Computed values

Within PBEsol, monoclinic HfO2 (space group P21/c) (+1% equibiaxial strain in (010)) is found to have a softest optical mode frequency at q = 0 (negative if unstable) of 106.6 cm^-1, a κ_l,avg (300 K) of 11.57 W/m-K and a κ_l,avg (300 K, no isotope scattering) of 11.61 W/m-K. In experiments on unstrained HfO2 (monoclinic, P21/c), the thermal conductivity is 1.14 W/(m K).
Within r2SCAN, CaAl2O4 (calcium aluminum oxide) (space group Cmcm) is found to have a softest optical mode frequency at q = 0 (negative if unstable) of 89.84 cm^-1, an average high-frequency dielectric constant of 3.354 and a mean long-wavelength refractive index of 1.831. As measured, CaAl2O4 (P21/c) has a refractive index of 1.643 (at 589 nm, single value).
SrGa4O7 (space group C2/c) (+0.8% uniaxial strain along [001]) was studied in PBEsol, where its softest optical mode frequency at q = 0 (negative if unstable) equals 71.96 cm^-1.
ordered Mg0.2Cd0.8S (space group R3m) (-3.6% equibiaxial strain in (11-20)) was studied in PET-MAD-S 1.6 (machine-learned potential), where its softest optical mode frequency at q = 0 (negative if unstable) equals 26.98 cm^-1.
Within SOGGA11, LiAu2SbS4 (space group I-4) is found to have a softest optical mode frequency at q = 0 (negative if unstable) of -40.85 cm^-1.
Within SevenNet-l3i5 (machine-learned potential), intermetallic V2Pt3Zn (space group P4/mmm) is found to have a softest optical mode frequency at q = 0 (negative if unstable) of 60.83 cm^-1.
Sc2Br4ICl (space group Cm) was studied in HSE06+D3, where its softest optical mode frequency at q = 0 (negative if unstable) equals 49.10 cm^-1.
InGa2Al3As4Sb2 (space group Cm) was studied in PBEsol, where its softest optical mode frequency at q = 0 (negative if unstable) equals 38.92 cm^-1.
Ga3AlPAs3 (space group R3m) (at 2 GPa) was studied in HSE06, where its softest optical mode frequency at q = 0 (negative if unstable) equals 53.44 cm^-1.
Within PBE0, zinc-blende CdSe (+1.5% uniaxial deformation along [110]) is found to have a softest optical mode frequency at q = 0 (negative if unstable) of 160.3 cm^-1.
intermetallic TiAuGa2 (space group P4/mmm) (lattice parameters set to TiAuAl2 values) was studied in PBEsol, where its softest optical mode frequency at q = 0 (negative if unstable) equals 89.12 cm^-1.
ZnHg2TeSSe (space group P21) was studied in PBEsol, where its softest optical mode frequency at q = 0 (negative if unstable) equals 23.96 cm^-1.
Within r2SCAN, BaPdSnSi2 (barium palladium tin silicide) (space group I4mm) is found to have a softest optical mode frequency at q = 0 (negative if unstable) of 87.27 cm^-1.
LaY2O4I (space group P4/mmm) (lattice parameters set to LaSb2O4I values) was studied in HSE06, where its softest optical mode frequency at q = 0 (negative if unstable) equals 11.99 cm^-1.
LaRh2Si2C (space group I4/mmm) was studied in MACE-MPA-0 (machine-learned potential), where its softest optical mode frequency at q = 0 (negative if unstable) equals 77.25 cm^-1.
C2F4 (space group P21/c) (at 3 gigapascals) was studied in r2SCAN+D3(BJ), where its softest optical mode frequency at q = 0 (negative if unstable) equals 80.47 cm^-1.